Calculated properties

MgZn₃N₂I₂ in Pbca, temperature: 300; Boltzmann equation in r2SCAN+rVV10; average frequency-normalised phonon broadening at 300 K from r2SCAN including dispersion interactions: 7.6 %; off-diagonal share of the phonon thermal conductivity at 300 K (r2SCAN including dispersion interactions): 54 %